Calculated properties

| Formula | Space group | Method | Remark | Result |
|---|---|---|---|---|
| HfUBa2O6 | C2/m | r²SCAN+U | the magnetic order is undecided | largest atomic magnetic moment 1.66 μB; magnetization 0.00 T; magnetic energy difference ΔE = E_other − EFM (lowest-energy other order) 0.0 meV per magnetic atom |
| CeVO4 | I41/amd | GGA-PBE | - | largest atomic magnetic moment 0.74 μB; magnetization 0.13 T; unsigned degree of spin polarisation at EF 100 %; magnetic energy difference ΔE = E_other − EFM (lowest-energy other order) 20 meV per magnetic atom |
| CrAgP2Se6 | Fdd2 | GGA-PBE | - | largest atomic magnetic moment 2.71 μB; magnetization 0.15 T; magnetic energy difference ΔE = E_other − EFM (lowest-energy other order) 6 meV per magnetic atom |
| Mn2Sr3As2F4 | R-3m | r2SCAN meta-GGA | - | largest atomic magnetic moment 4.05 μB; magnetization 0.00 T; magnetic energy difference ΔE = E_other − EFM (lowest-energy other order) -321.9 meV per magnetic atom |